clean ruthenium (0001) surface, reaction Hf(MeCp)2Me(OMe) → C14H19HfO* + H* (by C-H scission; Hf(MeCp)2Me(OMe) = methoxo(methyl)bis(methylcyclopentadienyl)hafnium) at a full inhibitor layer of butanal (bound by butanal → C4H7O* + ½ H2; 3.8 per nm²), slab cell with a surface area of 1.57 nm² / optB88-vdW//r²SCAN+rVV10 (remark: not checked against measurements; a product has no bond to the surface, and might desorb; the inhibitors move aside, over an unknown barrier) / reaction energy with the products still adsorbed, referenced to the separated reactants 0.40 eV